Calculated properties

Ag2SrTe2 in #15 by optPBE-vdW → electron band mass 0.18 m_0
RuB in Immm, (100) surface, 7.2 Å film by r2SCAN+SOC → work function φ 4.80 eV
CrHf2N3 in #71, (001)-oriented surface, 9.2 Å film by DFT-r2SCAN → electronic density of states near the Fermi level (within about 0.2 eV) 0.260 states/eV per atom, spin polarization near the Fermi level 17.55 %, maximum spin magnetic moment on a single atom 2.572 μ_B
Al2GaInP2Sb2 in #8, (010)-oriented surface, 4.1 Å film by HSE06@PBE → conduction band minimum below the vacuum level 3.39 eV
BiSnTi4N2 in #187, substitutional Fe impurity at the Bi site (Fe_Bi), 1 in 4 by DFT-r2SCAN → electronic density of states near the Fermi level (within about 0.4 eV) 0.617 states/eV per atom, spin polarization near the Fermi level -1.71 %, maximum spin magnetic moment on a single atom 3.072 μ_B
Ni2Ru2Mo in #107 by SevenNet-0 (machine-learned potential) (remark: without LO-TO splitting) → highest-frequency Γ mode without LO–TO splitting 271 1/cm
Zn2CdTe3 in #44 by HISS → computed min. direct gap 2.212 eV, orientationally averaged effective hole mass (harmonic average) 0.242 m_0
MgLaNi4 in F-43m, Zn substituting for Mg, 1 in 4 by PET-OMat-S (machine-learned potential) → energy of substitution 0.11 eV